AlCNSi (R3m, #160) (temperature: 300, grain: 20, mass of: C, mass: 14.0) was studied in Boltzmann equation in r2SCAN, with C's mass set to 14, where its κ_l,avg (300 K, BTE, r2SCAN, mass of one element modified) equals 256.28 W m⁻¹ K⁻¹, its largest eigenvalue of κ_lat (r2SCAN, phonon BTE, T = 300 K, one element's mass altered) equals 273.85 W m⁻¹ K⁻¹, its lowest directional κ_L at 300 K (r2SCAN, phonon BTE, mass of one element altered) equals 221.12 W m⁻¹ K⁻¹, its κ_L,max/κ_L,min at 300 K (r²SCAN, BTE, mass of one element modified) equals 1.24, its mean phonon thermal conductivity of the isotopically pure crystal at 300 K from the Boltzmann transport equation in r2SCAN, with the mass of one element altered equals 265.96 W m⁻¹ K⁻¹ and its mean relative phonon linewidth at 300 K (BTE, r2SCAN, one element's mass changed) equals 0.16 %. Ir2S3Si3 (R-3, #148) (temperature: 900, bands: hse06, carriers: holes, doping: 19) was studied in AMSET without the carriers' screening of phonons (r2SCAN's bands fitted to HSE06's, with spin-orbit coupling), where its AMSET hole drift mobility at T = 900 K equals 56 cm²/Vs, its AMSET-calculated p-type mobility at 900 K along the axis with the second-highest mobility equals 53 cm²/Vs, its Fröhlich scattering fraction for holes in the impurity-free crystal at 900 K equals 98 %, its hole POP scattering rate at 900 K (undoped crystal) equals 76.9 per ps, its μ_p from AMSET at 900 K and 10¹⁹ holes/cm³ equals 47 cm²/Vs and its p-type conductivity at p = 10¹⁹ cm⁻³ and 900 K (AMSET) equals 76 S/cm. scandium(III) selenide (Fddd, #70) (temperature: 300) was studied in r²SCAN, where its highest principal lattice thermal conductivity (LTC) at 300 K from an r2SCAN phonon BTE calculation equals 4.20 W m⁻¹ K⁻¹, its isotropic average of the lattice thermal conductivity tensor at 300 K without isotopic disorder (phonon Boltzmann equation, r2SCAN meta-GGA) equals 4.07 W m⁻¹ K⁻¹, its 4-phonon to total scattering rate ratio for heat-carrying modes (phonon BTE, r2SCAN, 300 K) equals 3.9 %, its mean free path above which phonons carry half of the heat at 300 K (Boltzmann transport, r²SCAN) equals 65.6 nm, its r2SCAN phonon thermal conductivity in the a direction at 300 K from Boltzmann transport theory equals 4.05 W m⁻¹ K⁻¹ and its κ_L along b at 300 K (r2SCAN, phonon BTE) equals 4.20 W m⁻¹ K⁻¹. O11Ta2Tl2WZr(01-1) (P-1, #2) was studied in r²SCAN, where its surface formation energy equals 0.74 J m⁻². Within r²SCAN, AsKLi2 (Pmmn, #59) is found to have a modulus of rigidity (G) of 14 GPa and a Young's modulus of 35 GPa. Within Boltzmann equation in r2SCAN+U, vanadium monoxide (P63/mmc, #194) (temperature: 300) (remark: without scattering by spins) is found to have a mean phonon thermal conductivity κ_ph at 300 K calculated using r2SCAN with a Hubbard U correction of 57.4 W m⁻¹ K⁻¹, a lowest directional κ_L at 300 K (r2SCAN+U, phonon BTE) of 55.74 W m⁻¹ K⁻¹ and a ratio of κ_ph along the most conductive direction to that along the least conductive (300 K, Boltzmann equation, r²SCAN+U) of 1.09. The (100) surface of AgMn2InSe4 (I-4) was studied in r2SCAN+rVV10, where its surface formation energy equals 0.80 J m⁻². Within r2SCAN, for the best-conducting or the mean polarisation, Li3SnGe2 (Cmmm) is found to have an E_pl of the lowest plasmon mode (best-conducting or average polarization) of 14.66 eV.